First-principles data

Mg6TeS5 (Cm) by rVV10 → Γ-point frequency of the computational cell's topmost phonon branch 382.0 cm⁻¹, MgTe–MgS mixing energy (R3̄m endmembers as reference) 9.987 meV atom⁻¹
PtAg₃ (Pm3̄m, No. 221) by EAM (force field) → Γ-point frequency of the computational cell's topmost phonon branch 208.5 cm⁻¹
BaMnFeP₂ (I4̄m2, No. 119) by PET-OMat-S (machine-learned potential) → Γ-point frequency of the computational cell's topmost phonon branch 377.3 cm⁻¹
CuAgZnSnS4 (I-4) by CHGNet 0.3.0 (machine-learned potential) → Γ-point frequency of the computational cell's topmost phonon branch 271.0 cm⁻¹, Cu₂ZnSnS₄–Ag₂ZnSnS₄ mixing energy (I4̄2m endmembers as reference) -0.184 meV atom⁻¹
HgTe (F-43m) by DFT-r2SCAN → Γ-point frequency of the computational cell's topmost phonon branch 127.3 cm⁻¹
Ba2SiGeO6 (P21) by DFT-HSE06 → Γ-point frequency of the computational cell's topmost phonon branch 1011 cm⁻¹, BaSiO₃–BaGeO₃ mixing energy (P212121 endmembers as reference) 2.986 meV atom⁻¹
ordered Zn₀.₅Cd₀.₅Se (Cmmm, No. 65) by SevenNet-0 (machine-learned potential) → Γ-point frequency of the computational cell's topmost phonon branch 203.2 cm⁻¹, CdSe–ZnSe mixing energy (P42/mnm endmembers as reference) 7.089 meV atom⁻¹
Cs₃H₂I (P3̄m1, No. 164) by DFT-r2SCAN → Γ-point frequency of the computational cell's topmost phonon branch 619.2 cm⁻¹
ordered TaAs₀.₂₅P₁.₇₅ (P1, No. 1) by DFT-r2SCAN → Γ-point frequency of the computational cell's topmost phonon branch 437.2 cm⁻¹, TaP₂–TaAs₂ mixing energy (C2/m endmembers as reference) 7.178 meV atom⁻¹
SiGeO4 (P1) by DFT-PBEsol → Γ-point frequency of the computational cell's topmost phonon branch 1093 cm⁻¹, GeO₂–SiO₂ mixing energy (C2 endmembers as reference) 12.53 meV atom⁻¹
Cd₂SO (P4̄m2, No. 115) by DFT-r2SCAN → Γ-point frequency of the computational cell's topmost phonon branch 408.8 cm⁻¹
Ag₂CdSnSeS₃ (Pm, No. 6) by DFT-r2SCAN → Γ-point frequency of the computational cell's topmost phonon branch 347.7 cm⁻¹, Ag₂CdSnS₄–Ag₂CdSnSe₄ mixing energy (Pm endmembers as reference) 10.85 meV atom⁻¹